Calculated properties

rock-salt indium(III) nitride by GFN1-xTB (tight binding) -> bulk elastic modulus 124 GPa [expt.: bulk modulus = 163 GPa (rock-salt, high-pressure phase, zero-pressure value, energy-dispersive XRD)]